Computed values

Task: estimate the r²SCAN result for the Au_{Ni} defect in RuNi2Ga3 (P4/mmm) (1 in 8).
Answer: a 3.032 Å, c 8.410 Å, average of the 14 shortest interatomic distances from the doping site 2.777 Å and per-atom volume change ΔV/V0 2.980 %

Task: estimate the r²SCAN result for IrCoGe4 (P4/mmm).
Answer: a 4.037 Å, c 5.866 Å, D_calc 9.409 g/cm³, mean nearest-neighbour (NN) spacing 2.455 Å and shortest interatomic contact 2.435 Å

Q: What does r²SCAN give for V substituting for Ti in SrTiF6 (Fm-3m) (1 in 4)?
A: The a is 8.567 Å, the average of the 6 shortest interatomic distances from the doping site is 1.851 Å and the per-atom volume change ΔV/V0 is -0.505 %.

Q: What does r²SCAN give for RhPt2Zn (Cmmm)?
A: The a is 5.516 Å, the unit-cell parameter b is 7.593 Å and the c is 2.741 Å.

Q: What does r²SCAN give for Pb3SnTe4 (Cmmm)?
A: The a is 9.191 Å, the unit-cell parameter b is 12.99 Å and the c is 4.590 Å.

Task: estimate the r²SCAN result for In3Al4N7 (Imm2).
Answer: a 3.258 Å, unit-cell parameter b 23.46 Å and c 4.544 Å

Q: What does r²SCAN give for PtCu2Al (I-4m2)?
A: The a is 3.763 Å, the c is 7.340 Å, the D_calc is 11.16 g/cm³, the mean nearest-neighbour (NN) spacing is 2.628 Å and the shortest interatomic contact is 2.628 Å.

Task: estimate the r²SCAN result for Rb2CuF5 (P4/mmm).
Answer: a 6.168 Å and c 3.838 Å